crystal & space group & system & method & remark & E_f [eV] \\
\hline
orthorhombic Sn₂S₃Se & Ima2, no. 46 & neutral Sn interstitial, 24-atom cell, from the pure elements & SCAN & doubtful: it includes the strain energy of another functional's geometry & 0.59 \\
hexagonal Laves phase HfCr₂ & - & neutral Hf vacancy defect, 36-atom cell, Hf-rich & GGA-PBEsol & - & 5.53 \\
CaCrF4 & I4/mcm & neutral F vacancy, 24-atom cell, from the pure elements & DFT-LDA & doubtful: it includes the strain energy of another functional's geometry & 6.15 \\
Cd3ZnS2Se2 & P3m1 & neutral Se vacancy (next to 4 Cd), 32-atom cell, from the pure elements & PET-OMat-S+D3(BJ) (machine-learned potential) & - & 2.37 \\
trigonal Cd₂Zn₂S₃Se & P3m1, no. 156 & neutral Cd on the Zn site (site 3 of 4), 48-atom cell, from the pure elements & r2SCAN+D4 & - & 0.16 \\
tetragonal TaAl & P4/mmm, no. 123 & neutral Ta vacancy defect, 32-atom cell, Ta-rich & GGA-PBE & - & 1.67 \\
willemite-II trisilicon tetranitride & I4̄3d, no. 220 & neutral H interstitial, 28-atom cell, N-rich & PET-OMat-S (machine-learned potential) & - & 0.99 \\
MoAlB MAB phase & - & neutral B vacancy defect, 30-atom cell, from the pure elements & GGA-PBEsol & - & 1.25 \\
orthorhombic GaAl₃N₄ & Pmc2₁, no. 26 & neutral H interstitial, 32-atom cell, from the pure elements & r2SCAN+rVV10 & doubtful: it includes the strain energy of another functional's geometry & 3.32 \\
rhombohedral manganous oxide & R3̄m, no. 166 & neutral Mn vacancy defect, 28-atom cell, O-rich & GGA-PBE & - & -2.54 \\
zinc-blende InAs & F-43m & neutral As vacancy, 32-atom cell, As-rich & GGA-PBEsol & - & 2.59 \\
tetragonal MgTi₂O₄ & I4₁/amd, no. 141 & neutral Ti vacancy defect, 28-atom cell, from the pure elements & r²SCAN & - & 1.57 \\
zinc-blende GaAs & F-43m & neutral Ga interstitial, 32-atom cell, As-rich & GGA-PBEsol & doubtful: it includes the strain energy of another functional's geometry & 2.95 \\
trigonal Au₃AgIn & P3m1, no. 156 & neutral In on the Au site (next to 3 Ag, 6 Au and 2 In), 30-atom cell, from the pure elements & GGA-PBE & doubtful: it includes the strain energy of another functional's geometry & 0.42 \\
hexagonal TaNbS₄ & P6₃/mmc, no. 194 & neutral S vacancy defect (next to 3 Ta), 36-atom cell, from the pure elements & PBE+D3(BJ) & - & 3.22 \\
tetragonal CoNi₂S₄ & I4₁/amd, no. 141 & neutral Ni vacancy defect, 28-atom cell, from the pure elements & PW91 & doubtful: it includes the strain energy of another functional's geometry & 1.99 \\
rhombohedral Co₄GeSi₃ & R3, no. 146 & neutral Si on the Ge site, 32-atom cell, from the pure elements & TPSS & doubtful: it includes the strain energy of another functional's geometry & -0.80 \\
monoclinic barium bismuth oxide & C2/m, no. 12 & neutral Bi vacancy defect (site 1 of 2), 30-atom cell, from the pure elements & SevenNet-0 (machine-learned potential) & - & 4.03 \\
tetragonal lithium hexafluoromanganate(IV) & P4₂/mnm, no. 136 & neutral F vacancy defect (site 1 of 2), 36-atom cell, from the pure elements & GGA-PBEsol & - & 3.07 \\
tetragonal LaSbTe & P4/nmm, no. 129 & neutral La vacancy defect, 24-atom cell, from the pure elements & PET-OMat-S (machine-learned potential) & - & 5.65 \\
orthorhombic TiTaSi₄ & F222, no. 22 & neutral Ti on the Ta site, 36-atom cell, from the pure elements & GGA-PBEsol & - & -0.37 \\
CdSnSb2 & P3m1 & neutral Sb-on-Sn antisite, 36-atom cell, from the pure elements & GGA-PBEsol & - & 0.66 \\
SnGeTe2 & P4/mmm & neutral Sn vacancy, 32-atom cell, from the pure elements & GGA-PBEsol & doubtful & 0.72 \\
trigonal Pt₃Se₄Te₂ & P3̄m1, no. 164 & neutral Te interstitial, 36-atom cell, from the pure elements & vdW-DF2 & doubtful: it includes the strain energy of another functional's geometry & 7.63 \\
Mo4S5Se3 & P3m1 & neutral Mo-on-Se antisite (site 3 of 3), 36-atom cell, from the pure elements & DFT-LDA & doubtful: it includes the strain energy of another functional's geometry & 4.99 \\
orthorhombic In₃P₂As & Pmm2, no. 25 & neutral As interstitial, 24-atom cell, from the pure elements & DFT-LDA & doubtful: it includes the strain energy of another functional's geometry & 2.44 \\
tetragonal SnGe₇ & I4̄2m, no. 121 & neutral Sn vacancy defect, 32-atom cell, Sn-rich & GGA-PBE & - & 2.32 \\
ilmenite-type MnNiO₃ & - & neutral Mn vacancy defect, 40-atom cell, from the pure elements & GGA-PBE & - & 5.91 \\
trigonal HfSnS₄ & P3̄m1, no. 164 & neutral Hf vacancy defect, 24-atom cell, from the pure elements & GGA-PBE & doubtful: it includes the strain energy of another functional's geometry & 7.95 \\
trigonal InGa₃Se₃S & P3m1, no. 156 & neutral Se vacancy defect (site 3 of 3), 32-atom cell, from the pure elements & PBE+D3(BJ) & - & 2.93 \\
orthorhombic Ti₂NbMoAl₁₂ & Pmmm, no. 47 & neutral Al on the Ti site, 32-atom cell, from the pure elements & PET-OMat-S (machine-learned potential) & - & 2.56 \\
B20 PtAl & P213 & neutral Al-on-Pt antisite, 32-atom cell, Al-rich & optB88-vdW & doubtful: it includes the strain energy of another functional's geometry & -0.05 \\